An H atom (neighbours Zn at 1.63 Å (which has 4 O), In at 1.98 Å (4 O); nearest O at 2.49 and 2.56 Å) at interstitial H (charge -1; as H on metal; nearest metals Zn at 1.6 Å, In at 2.0 Å, Zn at 3.2 Å, Zn at 3.3 Å and In at 3.7 Å) in low-density amorphous structure of InGaZnO4 at 5.53 grams per cubic centimetre was studied in r²SCAN (remark: such values missed their lab check, which had only other elements; a learned potential made the glass; usually not the lowest form at this charge), where its C_Q(²H) equals 0.049 MHz and its electric field gradient asymmetry parameter equals 0.60.